Simulation summary

AsOF [P21] by rVV10 -> a 4.000 Å, cell parameter along the b axis 4.503 Å, lattice parameter c 5.541 Å